Computed values

ZrTaNi$_4$Si$_4$ [Cmmm] | PET-OMat-S (machine-learned potential) | formation energy per atom: -0.66 eV/atom
ScRhGa5 [P4/mmm] | DFT-LDA | DOS within ~0.4 eV of E$_F$: 0.313 states/eV per atom
Zr3O [P6322], (11-20) surface, 11.2 Å film | GGA-PBEsol | work function: 3.38 eV
AgSbO$_2$ [P2$_1$/m] | PBEsol+D3(BJ) (remark: doubtful: it includes the strain energy of another functional's geometry) | formation energy per atom: -0.80 eV/atom
InGa$_5$P$_6$ [Pmm2], neutral phosphorus vacancy (site 2 of 4), 24-site supercell, all Δμ = 0 relative to the elemental phases | WC (remark: doubtful: it includes the strain energy of another functional's geometry) | E$_{form}$: 3.08 eV
(100) CuSn$_2$ surface [Pnma], 5.3 Å thick | SG4 (remark: doubtful) | DOS within ~0.2 eV of E$_F$: 0.560 states/eV per atom
YVO$_4$ (yttrium orthovanadate) [I4$_1$/amd] | WC | formation energy per atom: -3.10 eV/atom
TiAu, slab model of the (100) surface, about 14 Å thick, with copper in place of the outermost gold | GGA-PBEsol | computed E$_g$: 0.00 eV
HfTiN2 [I41/amd], neutral N vacancy, 32-atom cell, from the pure elements | r2SCAN meta-GGA | E$_{form}$: 3.56 eV
GdAl, slab model of the (110) surface, about 8 Å thick, with magnesium in place of the outermost aluminum | GGA-PBEsol | mean nearest-neighbor separation: 3.066 Å | thickness t measured between outermost atomic centres: 5.771 Å | d$_{NN}$ between a substituted site and the rest of the film: 3.139 Å
CsCl-type CaPd [Pm-3m] | HISS (remark: doubtful) | average Fermi velocity: 9.545 10⁵ m/s
Sn$_2$SO$_3$ [R-3m] | r2SCAN meta-GGA | atomic volume: 16.5 Å^3/atom